Task: estimate the DFT-PBEsol result for Al7 Mg1 Ni6 Si2 Tb2 (Cmmm).
Answer: shear modulus G 80 GPa and Young's modulus 199 GPa

Task: estimate the r2SCAN+rVV10 result for dimorphite (As4S3).
Answer: shear modulus G 7 GPa and Young's modulus 17 GPa

Q: What does DFT-r2SCAN give for half-Heusler TiNiSi?
A: The shear modulus G is 105 GPa and the Young's modulus is 261 GPa.

Q: What does r2SCAN+D4 give for TiTa2B3 (Cmcm)?
A: The shear modulus G is 222 GPa and the Young's modulus is 527 GPa.

Task: estimate the DFT-r2SCAN result for La3 O6 Sn1 (R-3).
Answer: shear modulus G 38 GPa and Young's modulus 103 GPa

Task: estimate the r2SCAN+rVV10 result for Er4 F24 Ge1 Na3 Rb7 (R3).
Answer: shear modulus G 18 GPa and Young's modulus 48 GPa

Task: estimate the DFT-r2SCAN result for C3 Cl8 Hf3 Ta1 V3 (P3m1).
Answer: shear modulus G 20 GPa and Young's modulus 49 GPa

Q: What does DFT-r2SCAN give for ZnBe31O32 (P-43m)?
A: The shear modulus G is 156 GPa and the Young's modulus is 380 GPa.